| Crystal | Space group | Functional | Result |
|---|---|---|---|
| tetragonal BaNi₂AsBi | #107 | r2SCAN | density of states within about 0.2 eV of the Fermi level 0.674 states/eV per atom |
| tetragonal ordered Zn₀.₅Hg₀.₅S | #115 | PBEsol | lattice constant a 3.941 Å; lattice constant c 5.689 Å; density 6.205 g/cm³; mean distance to the nearest neighbour 2.385 Å; shortest distance from S to its first shell of neighbours 2.336 Å; longest distance from S to its first shell of neighbours 2.531 Å |